Simulation summary

* gaseous HfCl2(NH3)⁻, doublet, in loosely held pieces, anion of: amminedichlorohafnium: ωB97X-D3(BJ) minimum internuclear distance r_min(Hf–Cl) 2.407 Å, internuclear separation R(Hf–N) 3.959 Å